Calculated properties

GaN(0001) surface with 3/4 ML NH2 and 1/4 ML NH3 atop the surface Ga atoms, etch step *Ga + *NH2 + HF(g) → *Ga-F + NH3(g) (HF turning NH2 into NH3), lateral cell area of 1.05 nm² by r2SCAN+rVV10 (remark: the polar slab has an unscreened field; the saddle covers only a later part of the step) -> Ga-F separation at the saddle point (bond formed in the reaction) 2.73 Å, N-H separation at the saddle point (bond formed in the reaction) 1.04 Å, interatomic F-H distance in the activated complex (bond cleaved by the reaction) 1.51 Å, interatomic N-Ga distance in the activated complex (bond cleaved by the reaction) 1.99 Å, ω_imag at the TS, lower bound on its absolute value 163 cm-1